First-principles data

CdSiSe2 (space group #187) ([0001] axis strained uniaxially by -1%) was studied in DFT (PBEsol), where its DOS within ~0.2 eV of EF equals 0.249 states/eV per atom.
RuPtPd4Si6 (space group I-42m) was studied in PET-OMat-S (machine-learned potential) (remark: without LO-TO splitting), where its highest Γ-point phonon frequency equals 434 cm-1.
WCu2Al (space group Fm-3m) was studied in DFT (PBEsol) (remark: doubtful), where its DOS within ~0.2 eV of EF equals 1.008 states/eV per atom and its max. atomic spin moment ms equals 0.406 Bohr magnetons.
Within DFT (PBE), hafnium germanate (space group #65) (lattice parameters set to TiGeO4 values) is found to have a mean NN distance of 1.897 Å and a mean distance between the hafnium site and the 6 closest atoms of 2.019 Å.
Mn3Co3Ga2 (space group P-4m2) was studied in DFT (PBEsol), where its DOS within ~0.2 eV of EF equals 1.168 states/eV per atom, its spin polarisation of the electronic states near the Fermi level equals -19.36 % and its max. atomic spin moment ms equals 2.650 Bohr magnetons.
Within DFT (PBE), ordered In0.75Al0.25 (space group #139) is found to have a ΔEf of 0.12 eV atom⁻¹.
Dy6Fe16In6Al (space group Fm-3m) was studied in DFT (PBE), where its unit cell dimension a equals 12.64 Å.
zirconium germanate (space group #4) was studied in rigid-ion Morse (force field) (remark: doubtful: it relaxed to a cell whose proportions differ from the given one's by over 8%), where its Hill shear modulus equals 121.5 GPa, its isotropic Young's modulus in the Voigt–Reuss–Hill (VRH) scheme equals 315.0 GPa, its Poisson's ratio (Voigt–Reuss–Hill average) equals 0.297, its vL (polycrystal) equals 8.552 km/s, its shear sound speed (polycrystalline) equals 4.599 km/s and its Debye temperature derived from elastic moduli equals 687.8 K.
Within DFT (PBEsol), InCN2 (space group #194) is found to have a unit cell dimension a of 3.643 Å, a unit cell dimension c of 9.851 Å, a ρ of 4.541 g/cm³ and a mean NN distance of 1.540 Å.
Within DFT (PBE), Si3TiO8 (space group #65) is found to have a ΔEf of -1.97 eV atom⁻¹.
ordered Ge0.375Si0.625 (space group #38) ((100)-plane biaxial strain: +2%, cell clamped out of plane) was studied in HSE06@PBE, where its calculated smallest direct gap equals 1.048 eV.
InTaCl8 (space group P2) was studied in PBE+D3(BJ), where its ΔEf equals -1.30 eV atom⁻¹.